N substituting for O, with F added, near the a-SiO₂/a-InGaZnO₄ interface, a-InGaZnO₄ side of interface 1, d = 3.0 Å; HISS (remark: one site in one model; shallow levels aren't counted; includes a wider rearrangement of the stack; its depth differs with its charge); q(E_F = E_VBM), a-InGaZnO₄: 6 e; stable charge state with the Fermi level at the conduction band minimum of a-InGaZnO₄: -2 e
N substituting for O, with H added, near the a-Al₂O₃/a-InGaZnO₄ interface, a-InGaZnO₄ side of interface 2, d = 2.7 Å; TASK (remark: one site in one model; shallow levels aren't counted; the passivant doesn't stay bonded at the defect; a nearby site is lower; a lower state of another sort isn't counted; includes a wider rearrangement of the stack; a more oxidized form may be more stable; its depth differs with its charge); q(E_F = E_VBM), a-InGaZnO₄: 6 e
silicon substituting for hafnium near the interface of amorphous HfO₂ on amorphous InGaZnO₄, a-HfO₂ side of interface 1, d = 2.6 Å; HISS (remark: one site in one model; shallow levels aren't counted; includes a wider rearrangement of the stack); q(E_F = E_VBM), a-InGaZnO₄: 2 e; stable charge state with the Fermi level at the conduction band minimum of a-InGaZnO₄: 0.00 e